Calculated properties

According to r2SCAN with HSE06 band edges, interstitial H in La2Cu2O2TeS (P4mm) (in the growth that favours it most) has a formation energy with Fermi level at valence band top (charge +1) of 1.13 eV and a formation energy with Fermi level at valence band top (charge -1) of 2.58 eV.